DFT results

Q: What does r²SCAN give for SrCaNb2O6 [P4/mmm]?
A: The density of states within about 0.2 eV of the Fermi energy is 0.252 states/eV per atom.

Q: What does LDA give for intermetallic NbCu [P4/nmm]?
A: The density of states within about 0.2 eV of the Fermi energy is 1.004 states/eV per atom and the ⟨v_F⟩ is 2.858 10⁵ m/s.

Task: estimate the HSE06 result for Hf5Hg4Al [P4/mmm].
Answer: density of states within about 0.2 eV of the Fermi energy 0.685 states/eV per atom

Task: estimate the HSE06 result for InGa2 [I4/mmm] (+3% uniaxial strain along [100], other dimensions held) (remark: doubtful: the k-mesh, or the interpolation on it, may be too coarse).
Answer: density of states within about 0.2 eV of the Fermi energy 0.322 states/eV per atom and ⟨v_F⟩ 12.88 10⁵ m/s

Task: estimate the rSCAN result for delta-Al3Pd2.
Answer: density of states within about 0.2 eV of the Fermi energy 0.215 states/eV per atom

Task: estimate the PBEsol result for hafnium copper antimonide (HfCu6Sb) [P4/mmm].
Answer: density of states within about 0.2 eV of the Fermi energy 0.362 states/eV per atom

Task: estimate the r2SCAN+D3(BJ) result for 1T-niobium diselenide (+1.2% uniaxial strain along [11-20]).
Answer: density of states within about 0.2 eV of the Fermi energy 0.609 states/eV per atom, ⟨v_F⟩ 4.487 10⁵ m/s, strain energy 1.185 meV per atom and uniaxial stress (tension positive) 1.435 GPa

Q: What does r²SCAN give for Sc2PtAgAl4 [Amm2]?
A: The density of states within about 0.2 eV of the Fermi energy is 0.277 states/eV per atom.

Q: What does PBEsol+SOC give for intermetallic Ta2RhPt [Cmmm]?
A: The density of states within about 0.2 eV of the Fermi energy is 0.684 states/eV per atom.

Task: estimate the PBEsol result for intermetallic Nb2Au3 [I4/mmm].
Answer: density of states within about 0.2 eV of the Fermi energy 0.677 states/eV per atom

Q: What does PBEsol give for intermetallic LaSn [Pm-3m]?
A: The density of states within about 0.2 eV of the Fermi energy is 1.447 states/eV per atom and the ⟨v_F⟩ is 3.761 10⁵ m/s.

Q: What does r²SCAN give for intermetallic YMnNi4 [F-43m]?
A: The density of states within about 0.2 eV of the Fermi energy is 0.704 states/eV per atom, the spin polarisation in the vicinity of the Fermi level is -66.10 % and the maximum site-projected spin moment is 4.085 Bohr magnetons.

Task: estimate the BEEF-vdW result for VO2 (vanadium dioxide) [Fm-3m].
Answer: density of states within about 0.2 eV of the Fermi energy 0.713 states/eV per atom, ⟨v_F⟩ 1.351 10⁵ m/s, spin polarisation in the vicinity of the Fermi level 99.99 % and maximum site-projected spin moment 1.140 Bohr magnetons

Task: estimate the PBEsol result for UPt2Sn [P63/mmc] (+0.8% biaxial strain in the (0001) plane).
Answer: density of states within about 0.2 eV of the Fermi energy 1.579 states/eV per atom, spin polarisation in the vicinity of the Fermi level 42.20 %, maximum site-projected spin moment 1.147 Bohr magnetons, strain energy 1.029 meV per atom and average of the two in-plane principal stresses (tension taken as positive) 1.086 GPa

Q: What does r²SCAN give for intermetallic RuCoAg2Al6 [P3m1]?
A: The density of states within about 0.2 eV of the Fermi energy is 0.327 states/eV per atom, the Hill shear modulus is 71.15 GPa, the isotropic Young's modulus in the Voigt–Reuss–Hill (VRH) scheme is 180.0 GPa, the elastic tensor component C11 is 220.2 GPa, the elastic tensor component C12 is 86.13 GPa and the elastic tensor component C13 is 71.27 GPa.

Task: estimate the PBEsol result for intermetallic HfCuPb [P6_3/mmc] (remark: doubtful).
Answer: density of states within about 0.2 eV of the Fermi energy 0.359 states/eV per atom